Crystal  Symmetry  Theory  Remark  Result
MnCoZn  I4mm  r2SCAN  -  second-order elastic constant C11 181 GPa; second-order elastic constant C12 112 GPa; second-order elastic constant C13 108 GPa; second-order elastic constant C33 159 GPa; second-order elastic constant C44 124 GPa; second-order elastic constant C66 130 GPa
Sc₄Ga₂O  P2₁/m  r2SCAN  metallic, and in good metals electrons carry most of the heat  Pugh's ductility index (B/G) 1.93; longitudinal sound velocity v_L 5.61 km s⁻¹; transverse elastic wave velocity v_t 3.11 km s⁻¹; average elastic wave velocity v_m 3.46 km s⁻¹; Debye characteristic temperature 384 K; minimum lattice thermal conductivity κ_min 0.91 W m⁻¹ K⁻¹
GdCu₂O₄  C2/c  r2SCAN  -  Pugh's ductility index (B/G) 2.59; longitudinal sound velocity v_L 5.91 km s⁻¹; transverse elastic wave velocity v_t 2.98 km s⁻¹; average elastic wave velocity v_m 3.35 km s⁻¹; Debye characteristic temperature 446 K; minimum lattice thermal conductivity κ_min 1.3 W m⁻¹ K⁻¹
TiVFeRu  P4mm  r2SCAN  -  number of electrons in occupied 4d states per Ru atom 7.4; occupied Ru 4d band centre relative to E_F -3.26 eV
Ti2NbGa  P4/mmm  r2SCAN  -  ε_1 at 633 nm 2.2; ε″(633 nm) 21
Li₂Tl₂IrO₆  C2/m  r2SCAN  -  number of electrons in occupied 2p states per O atom 4.9; occupied O 2p band centre relative to E_F -3.76 eV
ordered Sr₀.₅Ca₀.₅O  I4₁/amd  r2SCAN  -  magnitude of C_Q(Ca) 2.53 MHz; highest ν_NQR(Ca) 0.542 MHz; EFG tensor eigenvalue V_zz for O 1.72 ×10²¹ V/m²; η of the EFG at O 0.76; magnitude of C_Q(O) 1.06 MHz; highest ν_NQR(O) 0.292 MHz
LaVFe₁₁  Imm2  r2SCAN  -  magnitude of C_Q(V) 3.05 MHz; highest ν_NQR(V) 0.625 MHz
Li₄CrU₃S₈  C2/m  r2SCAN  -  average volume per atom 20.3 Å3/atom
ScMgRu₄Ga₂  P4/mmm  r2SCAN  -  magnetic moment on the scandium atom -0.04 μB; magnetic moment on the ruthenium atom 0.45 μB
beta-zirconium monosilicide  -  r2SCAN  -  interband imaginary permittivity ε″ at 0.5 eV 52; interband imaginary permittivity ε″ at 0.75 eV 45; interband imaginary permittivity ε″ at 1 eV 38; interband imaginary permittivity ε″ at 1.25 eV 28; interband imaginary permittivity ε″ at 1.5 eV 23; interband imaginary permittivity ε″ at 2 eV 17
Y₂CuAl₂  C2/m  r2SCAN  -  second-order elastic constant C44 58.7 GPa; second-order elastic constant C55 39.8 GPa; second-order elastic constant C66 43.7 GPa; second-order elastic constant C15 -3.8 GPa; second-order elastic constant C25 4.3 GPa; second-order elastic constant C35 -3.7 GPa
Sc₂SbTe  R3m  r2SCAN+rVV10  -  minimum scandium–antimony bond distance d_min 2.85 Å; minimum scandium–tellurium bond distance d_min 2.99 Å
Na₂HgGeBr₆  R3  r2SCAN+rVV10  -  heat of formation -1.02 eV per atom
Y₆ZnSe₅  C2/m  r2SCAN  -  heat of formation -1.79 eV per atom
NaBa₃O₂  Cmcm  HSE06  -  computed electronic band gap 0.00 eV
Y₃Mg₂Pt₃  P6₃/mcm  r2SCAN  -  unscreened plasma energy of the conduction electrons 2.83 eV; minimum Drude plasma frequency over polarization directions 2.58 eV; energy of the lowest-lying plasmon 12.37 eV; plasmonic quality factor −ε_1/ε_2 at 633 nm 0.45; solar absorptivity of the opaque material 39 %; luminous transmittance of a 10 nm thick film 34 %
La₄TaN₅  I4  r2SCAN  -  number of electrons in occupied 2p states per N atom 4.0; occupied N 2p band centre relative to E_F -3.51 eV
Ac₂PH₂Cl  P3̄m1  r2SCAN  -  hole effective mass m_h* in the (001) plane 0.40 m_e; hole effective mass along the c axis 13 m_e
Sr2YZn4Si4  Immm  r2SCAN  -  Sr-4d N(E_F) per eV per Sr atom 0.48; Y-4d N(E_F) per eV per Y atom 1.06; Zn-3d N(E_F) per eV per Zn atom 0.015; Si-3p N(E_F) per eV per Si atom 0.25
PdNb₂O₆  C2/c  r2SCAN+SOC  -  VB spin splitting 0.00 meV; valence-band spin-splitting strength α_v 0.00 eV Å; spin splitting of the conduction band 0.00 meV; conduction band spin splitting parameter α_c 0.00 eV Å
YIrGa₃  P2₁/m  r2SCAN  -  bare plasma frequency ω_pl 4.26 eV; root mean square (RMS) electron velocity on the Fermi surface 5.61 ×10⁵ m/s; figure of merit ρ_0λ 16.3 ×10⁻¹⁶ Ω m²; ω_p,min 2.59 eV; maximum plasma energy ħω_p 6.02 eV; ρ_0λ along the best axis 8.67 ×10⁻¹⁶ Ω m²
C₈H₈Ag₂N₆O₁₁Zn  P1̄  r2SCAN+rVV10  -  rigidity modulus 11.5 GPa; Young's modulus 31.3 GPa; Poisson's ratio σ 0.36; mass per unit volume 2.97 g/cm^3; bulk modulus 30.5 GPa; elastic anisotropy index Aᵁ 3.4
YPt5Ge  P4/mmm  r2SCAN  -  ρλ figure of merit along the worst transport axis 33.9 ×10⁻¹⁶ Ω m²